{"formula": "HfO2 in the tetragonal P42/nmc structure with Ba replacing 9.38% of the cations, charge-balanced by vacancies on 4.69% of the O sites", "case": "0 GPa, Hf29Ba3O61 quasirandom supercell, single configuration", "xc": "PBEsol", "remark": "not checked against measurements; the tetragonal cell is distorted, and is tetragonal only on average", "shortest edge of the pseudocubic cell [Å]": 5.134, "middle edge of the pseudocubic cell [Å]": 5.147, "longest edge of the pseudocubic cell [Å]": 5.170}
{"formula": "tetragonal (P42/nmc) Hf0.5Zr0.5O2 with C on 6.25% of the cation sites", "case": "stress-free, one quasi-random Hf15Zr15C2O64 cell", "xc": "r²SCAN+rVV10", "remark": "not checked against measurements; the tetragonal cell is distorted, and is tetragonal only on average", "shortest edge of the pseudocubic cell [Å]": 5.079, "middle edge of the pseudocubic cell [Å]": 5.084, "longest edge of the pseudocubic cell [Å]": 5.186}
{"formula": "cation-anion co-doped ZrO2 (Ga on 6.25% of metal sites, F on 3.12% of anion sites) in the antipolar orthorhombic Pbca phase", "case": "0 GPa, Zr30Ga2O62F2 quasirandom supercell, single configuration", "xc": "LDA", "remark": "not checked against measurements", "shortest edge of the pseudocubic cell [Å]": 4.971, "middle edge of the pseudocubic cell [Å]": 5.029, "longest edge of the pseudocubic cell [Å]": 5.197}
{"formula": "monoclinic (P21/c) ZrO2 with Ga on 12.5% of the cation sites and compensating vacancies on 3.12% of the O sites", "case": "stress-free, one quasi-random Zr28Ga4O62 cell", "xc": "PBEsol", "remark": "not checked against measurements", "shortest edge of the pseudocubic cell [Å]": 5.076, "middle edge of the pseudocubic cell [Å]": 5.187, "longest edge of the pseudocubic cell [Å]": 5.253}
{"formula": "Hf0.5Zr0.5O2, tetragonal, S.G. P42/nmc, cation sites 9.38% Y and 9.38% P", "case": "0 GPa, Hf13Zr13Y3P3O64 quasirandom supercell, single configuration", "xc": "r²SCAN+rVV10", "remark": "not checked against measurements; the tetragonal cell is distorted, and is tetragonal only on average", "shortest edge of the pseudocubic cell [Å]": 5.080, "middle edge of the pseudocubic cell [Å]": 5.126, "longest edge of the pseudocubic cell [Å]": 5.185}
{"formula": "ZrO2 in the tetragonal P42/nmc structure with Gd replacing 6.25% of the cations, charge-balanced by vacancies on 1.56% of the O sites", "case": "in-plane lattice fixed to the polar phase's (001) plane at +2% biaxial strain, most stable orientation of this phase, one Zr30Gd2O63 special quasirandom structure", "xc": "r²SCAN+rVV10", "remark": "not checked against measurements; the tetragonal cell is distorted, and is tetragonal only on average", "shortest edge of the pseudocubic cell [Å]": 5.102, "middle edge of the pseudocubic cell [Å]": 5.190, "longest edge of the pseudocubic cell [Å]": 5.382}
{"formula": "gallium–scandium co-doped tetragonal ZrO2 (P42/nmc), on 6.25% and 6.25% of cation sites respectively, with 3.12% of O sites vacant as compensation", "case": "0 GPa, Zr28Ga2Sc2O62 quasirandom supercell, single configuration", "xc": "HSE06", "remark": "not checked against measurements", "shortest edge of the pseudocubic cell [Å]": 5.074, "middle edge of the pseudocubic cell [Å]": 5.086, "longest edge of the pseudocubic cell [Å]": 5.103}
{"formula": "monoclinic (P21/c) ZrO2 with Ce on 6.25% of the cation sites, with the dopants filling adjacent cation planes in turn, normal to the polar phase's b axis", "case": "stress-free, Zr30Ce2O64 cell", "xc": "LDA", "shortest edge of the pseudocubic cell [Å]": 5.113, "middle edge of the pseudocubic cell [Å]": 5.202, "longest edge of the pseudocubic cell [Å]": 5.253}
{"formula": "HfO2 in the tetragonal P42/nmc structure with Gd replacing 6.25% of the cations, charge-balanced by vacancies on 1.56% of the O sites", "case": "in-plane lattice fixed to the polar phase's (001) plane at 0% biaxial strain, most stable orientation of this phase, one Hf30Gd2O63 special quasirandom structure", "xc": "r²SCAN+rVV10", "remark": "not checked against measurements; the tetragonal cell is distorted, and is tetragonal only on average", "shortest edge of the pseudocubic cell [Å]": 5.036, "middle edge of the pseudocubic cell [Å]": 5.092, "longest edge of the pseudocubic cell [Å]": 5.251}
{"formula": "12.5 cat.% V-doped tetragonal HfO2 (P42/nmc) with compensating vacancies on 3.12% of cation sites", "case": "0 GPa, Hf27V4O64 quasirandom supercell, single configuration", "xc": "r²SCAN+rVV10", "remark": "not checked against measurements; the tetragonal cell is distorted, and is tetragonal only on average", "shortest edge of the pseudocubic cell [Å]": 5.028, "middle edge of the pseudocubic cell [Å]": 5.036, "longest edge of the pseudocubic cell [Å]": 5.228}
{"formula": "polar orthorhombic (Pca21) ZrO2 with Al on 6.25% of the cation sites and compensating vacancies on 1.56% of the O sites", "case": "clamped to the polar phase's (111) plane at +2% biaxial strain, in its own lowest orientation, one quasi-random Zr30Al2O63 cell", "xc": "PBEsol", "remark": "not checked against measurements; the best-oriented polar phase is strongly distorted", "shortest edge of the pseudocubic cell [Å]": 5.067, "middle edge of the pseudocubic cell [Å]": 5.074, "longest edge of the pseudocubic cell [Å]": 5.285}
{"formula": "O-deficient, Sc-doped monoclinic Hf0.5Zr0.5O2 (P21/c), 6.25% of cation sites holding Sc and 1.56% of O sites empty for charge neutrality", "case": "in-plane lattice fixed to the polar phase's (001) plane at -1% biaxial strain, most stable orientation of this phase, one Hf15Zr15Sc2O63 special quasirandom structure", "xc": "LDA", "remark": "not checked against measurements", "shortest edge of the pseudocubic cell [Å]": 4.946, "middle edge of the pseudocubic cell [Å]": 5.135, "longest edge of the pseudocubic cell [Å]": 5.268}
{"formula": "O-deficient, Sc-doped monoclinic ZrO2 (P21/c), 6.25% of cation sites holding Sc and 1.56% of O sites empty for charge neutrality", "case": "in-plane lattice fixed to the polar phase's (111) plane at +3% biaxial strain, most stable orientation of this phase, one Zr30Sc2O63 special quasirandom structure", "xc": "r²SCAN", "remark": "not checked against measurements", "shortest edge of the pseudocubic cell [Å]": 5.018, "middle edge of the pseudocubic cell [Å]": 5.182, "longest edge of the pseudocubic cell [Å]": 5.367}
{"formula": "polar o-Hf0.5Zr0.5O2 with 6.25% of the cations replaced by Gd and 1.56% of the O sites left vacant as compensation", "case": "in-plane lattice fixed to the polar phase's (001) plane at -3% biaxial strain, most stable orientation of this phase, one Hf15Zr15Gd2O63 special quasirandom structure", "xc": "r²SCAN", "remark": "not checked against measurements", "shortest edge of the pseudocubic cell [Å]": 4.918, "middle edge of the pseudocubic cell [Å]": 5.126, "longest edge of the pseudocubic cell [Å]": 5.344}
{"formula": "t-phase (P42/nmc) Hf0.5Zr0.5O2 with an uncompensated O-vacancy concentration of 1.56% of O sites", "case": "0 GPa, Hf16Zr16O63 quasirandom supercell, single configuration", "xc": "r²SCAN+rVV10", "remark": "not checked against measurements", "shortest edge of the pseudocubic cell [Å]": 5.062, "middle edge of the pseudocubic cell [Å]": 5.062, "longest edge of the pseudocubic cell [Å]": 5.183}
{"formula": "ZrO2 in the tetragonal P42/nmc structure with Ba replacing 3.12% of the cations, charge-balanced by vacancies on 1.56% of the O sites", "case": "in-plane lattice fixed to the polar phase's (001) plane at -3% biaxial strain, most stable orientation of this phase, one Zr31BaO63 special quasirandom structure", "xc": "r²SCAN+rVV10", "remark": "not checked against measurements", "shortest edge of the pseudocubic cell [Å]": 4.910, "middle edge of the pseudocubic cell [Å]": 5.133, "longest edge of the pseudocubic cell [Å]": 5.276}